First-principles data

formula	space group	system	method	remark	computed electronic band gap [eV]	measured
Ba2ZnCd	P4/mmm, #123	at the lattice parameters of Ba2ZnIn	HSE	-	0.00	-
SrCa2O3	Immm, #71	-	r²SCAN	-	3.38	-
FrRbAg2Te2	P-3m1, #164	under +2.25% shear between [11-20] and [1-100]	HSE	-	1.15	-
Pb2HgSn3S6	C2/m	-	HSEsol	-	0.56	-
BaAgSb	P-6m2	-	MS-PBEl	-	0.00	-
SrCaGa2	Amm2, #38	-	WC	-	0.00	-
Ag2Al	P21/m	-	r²SCAN	-	0.00	-
CuIn	P63/mmc	+3% uniaxial strain along [1-100], other dimensions held	HSE	-	0.00	-
Hf3SnO8	I-42m, #121	-	HSE	doubtful: two programs disagree under PBEsol	5.59	-
Mo2SnC	P-6m2, #187	at the lattice parameters of Mo2GaC	HSE	-	0.00	-
zinc-blende SiGe	-	uniaxially strained by +0.5% along [110]	HSE	-	1.09	Si0.5Ge0.5 (alloy, amorphous): optical gap 1.45 eV (film, hydrogenated a-Si,Ge:H, about 50 at.% Ge, glow discharge, Tauc plot)
MoAl2	Pmmn, #59	at the lattice parameters of TiAl2	HISS	-	0.00	unstrained MoAl2 (phase not stated): band gap 0 eV (metallic, no gap)
Sn2Se3	R-3m, #166	-	LDA (VWN)	-	0.00	-
InSnF5	Immm	+0.75% biaxial strain in the (001) plane	AM05	-	1.58	-
NaGaSi	P4/nmm, #129	-	LDA	-	0.00	-
Cd4SeTe3	R-3m, #166	-	r2SCAN+rVV10	-	0.00	-